Task: estimate the r2SCAN meta-GGA result for MgIn2SiN4 (P21).
Answer: total magnetic moment per atom 0.0 μB per atom

Task: estimate the r2SCAN, with a whole hole result for Sr2RuNbO6 (I4122) (element: O, hole: whole).
Answer: X-ray absorption cross section at the first maximum of the oxygen K edge in the full-core-hole approximation 0.734 Mb

Q: What does r2SCAN+rVV10 give for BaBe2(BO3)F3 (P6322)?
A: The density is 3.84 g cm⁻³, the formation energy with respect to competing phases is 10 meV atom⁻¹ and the cohesive energy is 6.15 eV per atom.

Q: What does diffusion Monte Carlo on cohesion (with LDA's fixed nodes) give for LiAl(CO3)2 (R-3)?
A: The DMC cohesive energy is 5.80 eV per atom.